Calculated properties

transition-state theory on optB88-vdW//r²SCAN+rVV10 predicts that methoxo(methyl)bis(methylcyclopentadienyl)hafnium adsorbed on a full inhibitor layer of pyridine (bound by pyridine → C5H4N* + ½ H2; 4.7 per nm²), less one molecule per cell, on clean (110) surface of tungsten (1.48 nm² slab cell, gas phase at 10 Pa) (remark: not checked against measurements; the reference layer relaxed to a lower form; with estimated vibrations) has a log10 of the equilibrium fractional coverage by the intact molecule, ignoring reactions (250 °C) of -5.5.
transition-state theory on r²SCAN+rVV10 predicts that RuO4 adsorbed on a full inhibitor layer of iodoethane (bound by EtI → C2H4* + I* + ½ H2; 2.5 per nm²), less one molecule per cell, on clean (0001) surface of ruthenium (1.57 nm² slab cell, gas phase at 10 Pa) (remark: not checked against measurements; with estimated vibrations) has a log10 of the equilibrium fractional coverage by the intact molecule, ignoring reactions (250 °C) of 0.0.
transition-state theory on r²SCAN+rVV10 gives MoCl5 adsorbed on a full inhibitor layer of trichloro(propyl)silane (bound by Si(nPr)Cl3 + H* → SiC3H7Cl2* + HCl; 2.7 per nm²), less one molecule per cell, on a-Al2O3 (7.2 OH/nm²) (1.11 nm² slab cell, gas phase at 10 Pa) (remark: not checked against measurements; one patch of a glass that a learned potential made; the slab has a lower form; with estimated vibrations) a log10 of the equilibrium fractional coverage by the intact molecule, ignoring reactions (400 °C) of -4.0.
transition-state theory on optB88-vdW//r²SCAN+rVV10 predicts that tricarbonyl(trimethylenemethane)ruthenium adsorbed on a full inhibitor layer of butylphosphonic acid (bound by BuPO3H2 → PC4H10O3* + ½ H2; 5.4 per nm²), less one molecule per cell, on clean (111) surface of copper (1.48 nm² slab cell, gas phase at 10 Pa) (remark: not checked against measurements; the reference layer relaxed to a lower form; with estimated vibrations) has a log10 of the equilibrium fractional coverage by the intact molecule, ignoring reactions (250 °C) of -8.9.